Q: What does optB88-vdW give for TaW₂MoP₄ (Pmm2, No. 25)?
A: The volume is 15.1 A^3/atom.